Simulation summary

According to WC, hexagonal HfZrCS (P-6m2) has a density of states within about 0.4 eV of the Fermi level of 0.225 states/eV per atom.